ωB97X-D3(BJ) gives gaseous GeHFCl2 (name: dichlorofluorogermane) a F-Ge-H bond angle of 109 °.